Computed values

When monoclinic Cs₄Pu₃Si₄O₁₇ (space group C2/m) is calculated with r2SCAN shifted to the HSE06 gap, the refractive index at 589 nm (at 4° from c) is 1.17, the refractive index at 589 nm (at 8° from b) is 1.80 and the refractive index at 589 nm (nearly perpendicular to the bc plane) is 1.87.

We ran r2SCAN+rVV10 shifted to the HSE06 gap on C13H12BrN3O4 (space group Cc) and found that its refractive index at 589 nm (nearly perpendicular to the ab plane) is 1.66, its refractive index at 589 nm (along b) is 1.84 and its refractive index at 589 nm (at 5° from a) is 2.01.